Simulation summary

| crystal | case | theory | remark | result |
|---|---|---|---|---|
| amorphous Y2Si2O7 network | reaction Y-O + NH3 → Y-NH2 + H-O of one molecule with one Y-O bond, one representative 2.37 Å bond, the attacked yttrium having 7 O neighbours and the leaving O having 1 Si and 2 Y neighbours at 87° and 129° from the bond, at the transition state | r²SCAN+rVV10 | a learned potential made the glass; other bonds change too; the attacked bond doesn't fully break | Bader charge of the attacked Y 2.27 e; Bader charge of the leaving O -1.48 e; Bader charge of the molecule's N -1.41 e; Bader charge of the transferred H 0.64 e |
| Si(100)-(2×1) with two F atoms per dimer, one at each end | C atom (in C5H2F6O2; bonded to O and 2 C) of reacted hexafluoroacetylacetone (enol) (inserted into a surface Si-Si bond), surface concentration Γ = 0.85 nm⁻² | r²SCAN ΔSCF on r²SCAN+rVV10 geometries | its lab check passed, but had no case like this; other products may be lower | core-level C 1s binding energy (from the vacuum level of the adsorbate-free surface, calibrated to one measured line) 292.51 eV |